## monoclinic Mo1 S2 Se2 W1 (Pm), +2% biaxial strain parallel to (001), zero out-of-plane strain
rev-vdW-DF2 results
m_h* (harmonic average over directions): 0.718 m₀